Task: estimate the DFT (r2SCAN) result for MgAg₈Ga₂ in C2/m.
Answer: real permittivity ε′ at 633 nm -17 and Im(ε) at 633 nm 13